Ti5In2Al [I4/mmm]
functional: r2SCAN meta-GGA
remark: the magnetic order is undecided
maximum local magnetic moment: 0.63 μ_B
net magnetization: 0.00 T
magnitude of the spin polarisation P at the Fermi energy: 0.00 %

GaAlO3 [No. 33]
functional: r²SCAN+rVV10
shear modulus of elasticity: 93 GPa
E: 244 GPa

Ag4Cd3Sn [Pmma]
functional: r2SCAN meta-GGA
density: 9.47 g/cc
cohesive energy (E_coh): 2.25 eV per atom
D(EF): 0.28 per eV per atom

(301)-oriented Pd8Ge surface [No. 139]
functional: the study of adsorption in HSE06+D4 (starting from r²SCAN's structures)
hydrogen adsorption energy E_ads at the HSE06-D4 level: -0.94 eV
sulfur adsorption energy E_ads at the HSE06-D4 level: -1.90 eV
HSE06-D4 adsorption energy of H relative to that of S: 0.96 eV

MgHgTe2 [I-42d]
functional: DD-r²SCANH with spin-orbit coupling
bandgap difference (lowest direct − fundamental, DD-r2SCANH): 0.00 eV

(10-17)-oriented Ta2V3Mn surface [No. 166], nonmagnetic calculation
functional: DFT (PBEsol)
surface formation energy: 3.59 J/m^2

Ca15Bi32SnO64 [No. 8], nonmagnetic calculation
functional: r²SCAN+rVV10
formation enthalpy: -1.85 eV per atom

(112)-oriented La2Pd4GaGe3 surface [No. 115]
functional: RPBE
H adsorption energy (RPBE): -0.08 eV

C49-TiSi2
functional: r2SCAN meta-GGA
remark: −1.02 eV on another face
r²SCAN adsorption energy of CO: -1.40 eV

CaIn [No. 221]
functional: r2SCAN meta-GGA
volume: 28.3 A^3/atom

GdHg2Sn [No. 123]
functional: r2SCAN meta-GGA
volume: 24.4 A^3/atom

Ti3CuO [Cmcm], (130) surface
functional: the study of adsorption in BEEF-vdW (on RPBE's structures)
BEEF-vdW ensemble uncertainty in the H adsorption energy: 0.07 eV

Al [Fm-3m]
functional: r²SCAN+rVV10
density: 2.82 g/cc
cohesive energy (E_coh): 3.74 eV per atom
D(EF): 0.371 per eV per atom
experiment: density = 2.7 g/cm³ (fcc), cohesive energy = 3.39 eV per atom (0 K)

Hf2ZrC3 [No. 164]
functional: phonons alone in r²SCAN, at 300 K
mean free path of conduction electrons at 300 K with the r2SCAN meta-GGA: 22.9 nm

Fe3GaGe2 [No. 191]
functional: r2SCAN meta-GGA
shear modulus of elasticity: 78 GPa
E: 194 GPa

Co2Al [No. 123]
functional: r2SCAN meta-GGA
density: 7.06 g/cc
energy relative to competing phases: 40 meV atom⁻¹
cohesive energy (E_coh): 4.67 eV per atom
D(EF): 0.54 per eV per atom

Pb2UO5 [P21/c]
functional: HSE06 hybrid DFT
calculated energy gap: 3.01 eV

BeAl2SiN4 [I-4]
functional: HSE06+D3
net spin moment: 0.00 μ_B/atom

CoNiSi4 [No. 123]
functional: r2SCAN meta-GGA
bulk modulus B: 189 GPa

MoTc2B [No. 63]
functional: r2SCAN meta-GGA
calculated energy gap: 0.00 eV

(110)-oriented quaternary Heusler VFeCoAl surface [No. 216]
functional: r2SCAN meta-GGA
carbon adsorption energy calculated with the r²SCAN functional: 1.245 eV
r²SCAN adsorption energy of CH3: -0.06 eV
r2SCAN adsorption energy of C relative to that of CH3: 1.31 eV

InSbS2 [No. 6]
functional: r²SCAN+rVV10
net spin moment: 0.00 μ_B/atom

A15 V3As [Pm-3n]
functional: r2SCAN meta-GGA
bulk modulus B: 208 GPa

TaPdTe5 [No. 63]
functional: r²SCAN+rVV10
interlayer sliding barrier: 3.14 meV/Å^2
interlayer sliding barrier (at the harder gap if there are two): 3.14 meV/Å^2